{"compound": "RbAuNpTe3", "space_group": "Cmcm", "method": "r2SCAN+rVV10 shifted to the HSE06 gap", "refractive index at long wavelengths": 2.95, "electronic permittivity": 8.67, "refractive index at 589 nm": 3.04, "birefringence at long wavelengths": 0.490, "birefringence at 589 nm": 0.549, "onset of direct absorption at 1 per μm [eV]": 1.53}
{"compound": "MgIrNbO6", "space_group": "P42nm", "method": "r2SCAN shifted to the HSE06 gap", "refractive index at long wavelengths": 2.77, "electronic permittivity": 7.65, "refractive index at 589 nm": 3.79, "birefringence at long wavelengths": 0.042, "birefringence at 589 nm": 0.002, "onset of direct absorption at 1 per μm [eV]": 1.57}